Calculated properties

## Cd2Zn3S5 (C2), (100)-oriented surface, 4.4-Å-thick slab
HSE06 results
computed VBM–CBM gap: 2.5 eV

## Fe3Al (I4/mmm), (100) surface, 8.0 Å film
HISS results
computed VBM–CBM gap: 0.0 eV
experiment: bulk Fe3Al (Fm-3m): band gap 0 eV (metallic, no gap)